DFT results

## TaPd2Cu2 [C2/m]
DFT-r2SCAN results
450 nm reflectance: 51 %
550 nm reflectance: 54 %
633 nm reflectance: 55 %
650 nm reflectance: 56 %

## Hf<sub>2</sub>TiRh [P4/mmm]
DFT-r2SCAN results
450 nm reflectance: 41 %
550 nm reflectance: 52 %
633 nm reflectance: 61 %
650 nm reflectance: 62 %

## Th2Ni17-type Ti<sub>2</sub>Be<sub>17</sub>
DFT-r2SCAN results
450 nm reflectance: 49 %
550 nm reflectance: 49 %
633 nm reflectance: 54 %
650 nm reflectance: 54 %

## FeNi [C2/m]
DFT-r2SCAN results
450 nm reflectance: 59 %
550 nm reflectance: 62 %
633 nm reflectance: 64 %
650 nm reflectance: 64 %